Crystal & Symmetry & Method & Spectral extent of optical hyperbolicity [eV] & Mean imaginary part of the interband dielectric function from 800 to 2500 nm \\
\hline
Ta3Pd2Pt2 & Cmmm & r2SCAN meta-GGA & 0.00 & 48 \\